Calculations on an atomically thin sheet of α-stannous oxide in P4/nmm, #129 (4 layers thick) with PBE+D3(BJ) yield a conduction band minimum below the vacuum level of 3.92 eV. In the lab, SnO (P4/nmm) shows an electron affinity of 3.8 eV (printed film about 4 nm thick, UPS).
With LDA+SOC, we obtain for an atomically thin sheet of GeS₂Se₂Sn in Pm, #6 (2 layers thick) (remark: doubtful) a conduction band minimum below the vacuum level of 6.21 eV.